Formula, Space group, Case, Functional, Remark, Density of states within about 0.2 eV of the Fermi level [states/eV per atom]
Ta4GeSiN2, P-6m2, on the lattice of V4GeSiN2, HISS+SOC, -, 0.419
Ga2SbS4, I4/m, "+2.4% biaxial strain in the (001) plane, other dimensions held", r2SCAN meta-GGA, "doubtful: a missing or small moment may come from starting with too little spin, or none", 0.693